rev-vdW-DF2 run on RuCp2 adsorbed on Ru(0001) precovered with 3.8 NH per nm², 1.59 nm² surface supercell finished: longest Ru-C bond length within the adsorbate = 2.20 Å, longest C-C bond length within the adsorbate = 1.44 Å
rev-vdW-DF2 run on Ru(tmm)(CO)3 adsorbed on Ru/Si-terminated CsCl-type RuSi(110), tmm: trimethylenemethane finished: longest Ru-C bond length within the adsorbate = 2.31 Å, C-C bond length within the adsorbate = 1.44 Å, C-O bond length within the adsorbate = 1.15 Å
rev-vdW-DF2 run on RuCp2 adsorbed on Al-terminated RuAl(100) precovered with 5.0 C2H5 per nm², 1.61 nm² cell finished: longest Ru-C bond length within the adsorbate = 2.19 Å, C-C bond length within the adsorbate = 1.43 Å